First-principles data

r²SCAN run on Ag2SrO2 (P-3m1), on the lattice of Na2SrO2 finished: computed bandgap = 0.0 eV
HSE run on ErZrCo2 (Fm-3m), -1.5% biaxial strain in the (110) plane finished: computed bandgap = 0.0 eV
HSE run on Ba2UCdO6 (Fm-3m) finished: computed bandgap = 3.7 eV
LDA run on V2Al (Fmmm) finished: computed bandgap = 0.0 eV
HSE run on Nb2Sn3Te10 (P-3m1) finished: computed bandgap = 0.0 eV
r²SCAN+SOC run on AlMo5 (Cmmm) finished: computed bandgap = 0.0 eV
GGA-PBEsol run on YGeTaO6 (P312) finished: computed bandgap = 3.3 eV
HSE run on Ir2PtCu (P4/mmm) finished: computed bandgap = 0.0 eV
B3PW91 run on NaFeCr2O8 (C2/m) finished: computed bandgap = 2.9 eV
HSE run on CaSnS3 (Cmcm) finished: computed bandgap = 1.4 eV; vs experimental value: CaSnS3 (orthorhombic, Pnma): band gap 1.72 eV (film)
HSE run on rorisite (CaFCl), +1.2% biaxial strain in the (001) plane finished: computed bandgap = 7.3 eV
HSE06+D3 run on Sc2H2FBr3 (P3m1), +4.5% shear strain between [11-20] and [0001] finished: computed bandgap = 4.0 eV
HSE run on Zr2Ni2GeSb (I-42d) finished: computed bandgap = 0.0 eV
HSE run on Pb6SiO8 (F-43m), on the lattice of Sn6SiO8 finished: computed bandgap = 2.8 eV
LDA run on GeSe (P63/mmc), +2.4% biaxial strain in the (10-10) plane finished: computed bandgap = 0.0 eV; vs experimental value: unstrained GeSe (orthorhombic, Pnma): band gap 1.16 eV
r²SCAN+D3(BJ) run on C12H9NOS2 (P21/c) (remark: doubtful: the cell isn't fully relaxed) finished: computed bandgap = 2.8 eV
LDA run on CoPd (Pmma), -3% biaxial strain in the (001) plane finished: computed bandgap = 0.0 eV; vs experimental value: unstrained Pd0.5Co0.5 (alloy): band gap 0 eV (metallic, no gap)
Hartree-Fock run on Ag4C4N4Te3S (Pm) finished: computed bandgap = 8.5 eV
HISS run on α-MoB2 (P6/mmm), +1% uniaxial strain along [1-100], other dimensions held finished: computed bandgap = 0.0 eV; vs experimental value: unstrained MoB2 (hexagonal, P6/mmm): band gap 0 eV (metallic, no gap)
GGA-PBEsol run on Hg2Mg3S4Se (R3m), +4.5% shear strain between [11-20] and [0001] finished: computed bandgap = 0.5 eV
r²SCAN run on MnAlB (C2/m) (remark: doubtful: the gap is so narrow that the bands may be crossed or inverted) finished: computed bandgap = 0.1 eV
GGA-PBEsol run on RhCu4Al7 (Cmm2), at 16 GPa finished: computed bandgap = 0.0 eV
HSE run on TiS2 (P63mc) finished: computed bandgap = 0.7 eV; vs experimental value: TiS2 (C6, P-3m1): optical gap 0.7 eV (298 K, Ti1+xS2, x near 0)
HSE run on TiMnPd6 (P4/mmm) finished: computed bandgap = 0.0 eV